First-principles data

crystal; theory; remark; static dielectric constant
melt-quenched amorphous Zr-Al-O (cation ratio Zr:Al = 52:48); r2SCAN; a learned potential made the glass; 16.5
melt-quenched amorphous germanium-sulfur (17 at.% Ge and 83 at.% S); r2SCAN; a learned potential made the glass; 5.22
melt-quenched amorphous Nb-Ti-Ge-O (cation ratio Nb:Ti:Ge = 58:30:12); r2SCAN; a learned potential made the glass; 22.3
melt-quenched amorphous Zn-Ga-O (cation ratio Zn:Ga = 72:28); r2SCAN; a learned potential made the glass; 12.1
melt-quenched amorphous Si-Mg-O (cation ratio Si:Mg = 69:31); r2SCAN; a learned potential made the glass; 5.50
melt-quenched amorphous Ge-Zn-Hf-O (cation ratio Ge:Zn:Hf = 52:30:18); r2SCAN; a learned potential made the glass; 11.1
melt-quenched amorphous Zn-Sn-Ga-O (cation ratio Zn:Sn:Ga = 58:30:12); r2SCAN; a learned potential made the glass; 14.0
melt-quenched amorphous B-Si-P-O (cation ratio B:Si:P = 50:31:19); r2SCAN; a learned potential made the glass; 3.90
melt-quenched amorphous Al25.7Si9.6B4.8O49.7N10.2; r2SCAN; a learned potential made the glass; 6.95
melt-quenched amorphous Si20.5Al12.3Ca4.1Mg4.1O41.2N17.7; r2SCAN; a learned potential made the glass; 7.36
melt-quenched amorphous arsenic-tellurium-selenium (39 at.% As, 9 at.% Te and 52 at.% Se); r2SCAN; a learned potential made the glass; 13.9
melt-quenched amorphous Hf-Ga-O (cation ratio Hf:Ga = 65:35); r2SCAN; a learned potential made the glass; 16.3
melt-quenched amorphous IGZO (In:Zn:Ga = 38:36:26); r2SCAN; a learned potential made the glass; 13.9
melt-quenched amorphous Al-Ge-O (cation ratio Al:Ge = 54:46); r2SCAN; a learned potential made the glass; 8.95
melt-quenched amorphous In-Mg-Zn-O (cation ratio In:Mg:Zn = 50:30:20); r2SCAN; a learned potential made the glass; 14.3
amorphous As33Sb21Ga16Se30; r2SCAN; a learned potential made the glass; 25.0
melt-quenched amorphous Ta-Hf-Sr-O (cation ratio Ta:Hf:Sr = 44:32:24); r2SCAN; a learned potential made the glass; 16.6
melt-quenched amorphous arsenic-antimony-sulfur (23 at.% As, 19 at.% Sb and 58 at.% S); r2SCAN; a learned potential made the glass; 14.2
melt-quenched amorphous Hf-Nb-Si-Sr-O (cation ratio Hf:Nb:Si:Sr = 54:17:17:12); r2SCAN; a learned potential made the glass; 16.1
melt-quenched amorphous Si-P-Zn-Y-O (cation ratio Si:P:Zn:Y = 63:21:9:7); r2SCAN; a learned potential made the glass; 4.84
amorphous Hf94Zr6 oxynitride with 47% N; r2SCAN; a learned potential made the glass; 25.9
melt-quenched amorphous ZTO (Zn:Sn = 70:30); r2SCAN; a learned potential made the glass; 14.1
melt-quenched amorphous Al-Hf-O (cation ratio Al:Hf = 73:27); r2SCAN; a learned potential made the glass; 11.0
melt-quenched amorphous Zr/Y-doped SiO2 (12 cation % Zr and 10 cation % Y); r2SCAN; a learned potential made the glass; 6.15
melt-quenched amorphous ZTO (Zn:Sn = 67:33); r2SCAN; a learned potential made the glass; 14.6
melt-quenched amorphous indium-arsenic-selenium (8 at.% In, 49 at.% As and 43 at.% Se); r2SCAN; a learned potential made the glass; 14.5
melt-quenched amorphous Mg-doped In2O3 (12 cation % Mg); r2SCAN; a learned potential made the glass; 15.7
melt-quenched amorphous Si-B-Mg-Ge-O (cation ratio Si:B:Mg:Ge = 67:16:12:5); r2SCAN; a learned potential made the glass; 4.62
melt-quenched amorphous In-Zn-Sn-W-O (cation ratio In:Zn:Sn:W = 51:23:13:13); r2SCAN; a learned potential made the glass; 18.9
melt-quenched amorphous Si-Ge-Nb-O (cation ratio Si:Ge:Nb = 63:26:11); r2SCAN; a learned potential made the glass; 4.81
melt-quenched amorphous Al-Mg-P-Si-O (cation ratio Al:Mg:P:Si = 61:17:14:8); r2SCAN; a learned potential made the glass; 7.60
melt-quenched amorphous (Hf0.65Ti0.35)O2; r2SCAN; a learned potential made the glass; 25.7